DFT results

Task: estimate the DFT-r2SCAN result for Al-substituting Ag at the [001] symmetric tilt Σ5 (310) grain boundary in CsCl-type RuAl (Al-site substitution, d = 3.2 Å from the GB plane, GB area per solute 0.84 nm²) (remark: not checked against measurements).
Answer: segregation energy relative to a substitutional site in bulk RuAl (negative = favorable segregation) -0.22 eV